Calculated properties

We ran r²SCAN on cubic Fe3AuN (space group Pm-3m) and found that its maximum magnetic moment on an individual atom is 2.58 μB, its μ<sub>0M</sub> is 1.62 T, its spin polarization ratio at the Fermi energy (absolute value) is 71 % and its energetic preference for ferromagnetism over the lowest-lying alternative ordering is 10 meV per magnetic atom.
When monoclinic Lu<sub>2</sub>Te<sub>4</sub>O<sub>11</sub> (space group #15) is calculated with a search for surface states (r2SCAN), the calculated extension of empty surface states into the gap from the conduction band edge is 0.65 eV, the calculated intrusion of filled surface bands into the bulk gap is 0.00 eV and the calculated combined extension of occupied and unoccupied surface states into the gap is 0.65 eV.
We ran r2SCAN+U on cubic PrCrF<sub>6</sub> (space group #225) and found that its formation energy from the elements is -3.65 eV/atom.
When hexagonal Zr<sub>5</sub>CuPb<sub>3</sub>(10-10) (space group #193) is calculated with r2SCAN+rVV10, the E<sub>surf</sub> is 1.50 J m⁻².
When interstitial Br in skutterudite CoAs3 (space group Im-3) is calculated with the study of a defect (r2SCAN, against HSE06's band edges), the defect formation energy E<sub>f</sub> (E<sub>F</sub> at midgap, most favorable chemical potentials) is 0.87 eV and the energy to form the interstitial from its elemental reservoir at a mid-gap Fermi level is -0.21 eV.
When a hydrogen interstitial defect in orthorhombic NiPdTe (space group #62) is calculated with r²SCAN, the H–host binding energy for a single guest atom is -0.53 eV, the V(host + one H atom) − V(host) is 5.6 Å^3 and the M<sub>tot</sub>(host cell + one H atom) − M<sub>tot</sub>(host cell) is 0.00 μB.
We ran vdW-DF3-opt2 on monoclinic BiS<sub>2</sub> (space group #12) and found that its average volume per atom is 23.8 Å3/atom.
We ran r²SCAN on monoclinic Cu<sub>2</sub>GeTeS<sub>2</sub> (space group #9) and found that its average volume per atom is 20.9 Å3/atom.
We ran r2SCAN+U+rVV10 on K2NiF4-type Sr<sub>2</sub>TiO<sub>4</sub> and found that its modulus of rigidity (G) is 84 GPa and its modulus of elasticity is 212 GPa.
When AuCu3-type MgPd<sub>3</sub> is calculated with r²SCAN, the magnetization M is 0.00 μB/atom.
We ran r²SCAN on tetragonal V<sub>5</sub>Si<sub>3</sub>(211) (space group #140) and found that its E<sub>vac</sub> − E<sub>F</sub> is 4.50 eV.
When bcc Mo is calculated with r²SCAN, the compression modulus is 273 GPa. When it is measured, the bulk modulus is 272.5 GPa (bcc).
We ran r²SCAN on the (11-20) surface of Ru7B3 (space group P63mc) and found that its E<sub>surf</sub> is 2.73 J m⁻².
When rhombohedral NiSi<sub>16</sub>N<sub>31</sub>(02-21) (space group #146) is calculated with r²SCAN, the E<sub>surf</sub> is 2.05 J m⁻².
When hexagonal YPdIn (space group #189) is calculated with r²SCAN, the D<sub>calc</sub> is 7.89 g/cc, the decomposition energy ΔE<sub>d</sub> (compound minus competing phases) is -44 meV per atom, the cohesive energy of the solid is 4.44 eV/atom and the DOS at the Fermi level is 0.76 per eV per atom.
When rhombohedral AgZn<sub>7</sub>Ni<sub>8</sub>O<sub>16</sub> (space group #166) is calculated with r2SCAN+U, the formation energy from the elements is -1.30 eV/atom.
When NaCuS2 (space group P21/c) is calculated with r2SCAN+rVV10, the formation energy from the elements is -0.57 eV/atom.
We ran r²SCAN on monoclinic Na<sub>2</sub>Ti<sub>3</sub>O<sub>7</sub> (space group #11) and found that its r2SCAN electronic dielectric constant is 4.18.
We ran HSE06 on monoclinic ScNbO<sub>4</sub> (space group #14) and found that its formation energy from the elements is -3.20 eV/atom.
We ran r²SCAN on the (112) surface of LiSr2Ga7 (space group P-4m2) and found that its E<sub>vac</sub> − E<sub>F</sub> is 3.70 eV.
We ran r²SCAN on Al2IrO6 (space group P321) and found that its modulus of rigidity (G) is 127 GPa and its modulus of elasticity is 320 GPa.
When PbS (space group Pnma) is calculated with r2SCAN+rVV10, the area-normalized exfoliation energy is 29.8 meV/Å².
When tetragonal AgAl<sub>3</sub>As<sub>2</sub>Se<sub>2</sub> (space group #115) is calculated with r2SCAN's harmonic phonons, and in part a learned potential's expansion of a structure that it relaxed and DFT didn't, the band-gap ZPR with r2SCAN phonons is -85 meV, the band-gap shift ΔE<sub>g</sub> at 300 K from the static-lattice value, using r2SCAN phonons is -133 meV and the rate of band-gap change with temperature around 300 K, using r2SCAN lattice dynamics is -0.304 meV/K.
We ran r²SCAN on rhombohedral ZrFe<sub>3</sub> (space group #166) and found that its maximum magnetic moment on an individual atom is 2.63 μB, its μ<sub>0M</sub> is 1.22 T, its spin polarization ratio at the Fermi energy (absolute value) is 15 % and its energetic preference for ferromagnetism over the lowest-lying alternative ordering is 79 meV per magnetic atom.